First-principles data

| Crystal | Space group | System | Functional | Remark | Result |
|---|---|---|---|---|---|
| Al₂InNP₂(100) slab | No. 44 | slab thickness = 3.8 Å | HSE12s | - | ionisation energy 6.4 eV |
| AuCuInSn₃ intermetallic | No. 156 | Bi(Sn) (site 4 of 6), substituted fraction x = 1/18 | optPBE-vdW | - | average DOS within approximately ±0.4 eV of the Fermi level 0.389 states/eV per atom |
| B2 AlRh | No. 221 | Sb(Al), substituted fraction x = 1/16 | TM | doubtful: it includes the strain energy of another functional's geometry | substitution energy E_sub 2.7 eV |
| HfWCr₄ intermetallic | No. 216 | V(W)[0], pure-element reservoirs, 24-atom supercell | MS0 | - | defect formation energy 4.3 eV |